[PBEsol] Ru2Ir3Zn (P4/mmm), (110) surface plane, d_slab = 5.7 Å: WF = 5.16 eV
[r2SCAN] Mg3YSc3 (P63/m), (0001) surface, 10.5 Å film: WF = 3.77 eV